With PBEsol on r2SCAN+rVV10 geometries, we obtain for Bi/Na-substituted BaZrO3 in the perovskite structure (1 Ba-site Bi and 1 Ba-site Na per 8 f.u.) (lowest arrangement found, stress-free, space group Pm, pseudocubic axes a ≤ b ≤ c) (remark: not checked against measurements) a mean Born effective charge of Bi along a of 4.69 e, a mean Born effective charge of Bi along b of 3.75 e, a mean Born effective charge of Bi along c of 3.79 e, a mean Born effective charge of Zr along a of 6.08 e, a mean Born effective charge of Zr along b of 5.93 e and a mean Born effective charge of Zr along c of 5.92 e.